Simulation summary

Zr₅Ir₃Si (space group P6₃/mcm) was studied in r2SCAN, where its energy of formation equals -0.7 eV/atom.

RbKSnO₃ (space group C2/c) was studied in r2SCAN, where its energy of formation equals -1.8 eV/atom.

Rb₂ZnO₂ (space group Ibam) was studied in r2SCAN, where its energy of formation equals -1.4 eV/atom.

Within r2SCAN, Co₂TlP₂ (space group I4/mmm) is found to have an energy of formation of -0.3 eV/atom.

InAlO₃ (space group R3m) was studied in r2SCAN, where its energy of formation equals -2.5 eV/atom.

Within PBEsol, NaLaS2 (space group P2/m) is found to have an energy of formation of -1.8 eV/atom.

Within r2SCAN, Ti₂Cd₂O (space group P3̄m1) is found to have an energy of formation of -1.1 eV/atom.

CsIr₂Sn₂ (space group I4/mmm) was studied in r2SCAN, where its energy of formation equals -0.1 eV/atom.

Within r2SCAN, Y₂O₂(TeO₃) (space group P2₁/m) is found to have an energy of formation of -2.9 eV/atom.

Within HSE06, chalcopyrite CuBTe₂ is found to have an energy of formation of 0.0 eV/atom.

Zn₃S₂Cl₂ (space group Cm) was studied in r2SCAN, where its energy of formation equals -1.1 eV/atom.

Within r2SCAN, LaMgIrSn₂ (space group P4/nmm) is found to have an energy of formation of -0.7 eV/atom.

Within r2SCAN, LaYCu₄ (space group Immm) is found to have an energy of formation of -0.2 eV/atom.

Within PBE, YZr2Mo6 (space group P-3m1) is found to have an energy of formation of 0.0 eV/atom.

Within r2SCAN, ScPd₂Sb (space group Fm3̄m) is found to have an energy of formation of -0.8 eV/atom.

Ga₅Te₈ (space group P4̄2m) was studied in r2SCAN, where its energy of formation equals -0.4 eV/atom.

Ba₂RhTaO₆ (space group Fm3̄m) was studied in r2SCAN, where its energy of formation equals -2.7 eV/atom.

Within PBE, PaOs (space group Pm-3m) is found to have an energy of formation of -0.2 eV/atom.

Within r2SCAN+rVV10, BaSbF₅ (space group Pbcm) is found to have an energy of formation of -3.3 eV/atom.

Within r2SCAN+rVV10, AgIn5S8 (space group F-43m) is found to have an energy of formation of -0.7 eV/atom.

Y₂WO₆ (space group I4̄2m) was studied in r2SCAN, where its energy of formation equals -3.3 eV/atom. Experiment gives Y2WO6 (P2/c) a formation enthalpy of -2929 kJ/mol.

Within r2SCAN, HoNi₄As₂ (space group P4₂/mnm) is found to have an energy of formation of -0.7 eV/atom.

Within r2SCAN, TiPd₂ (space group I4/mmm) is found to have an energy of formation of -0.6 eV/atom.

Within r2SCAN, SrAuPb (space group F4̄3m) is found to have an energy of formation of -0.6 eV/atom.